[GW (G0W0@HSE06)] Au2CdSiS3Se (Cm): onset of strong absorption (10 per μm) = 3.316 eV, reflectance at 589 nm = 22.87 %, refractive index at 589 nm = 2.833, extinction coefficient at 589 nm = 0.015, refractive index at 193 nm = 2.155, extinction coefficient at 193 nm = 1.628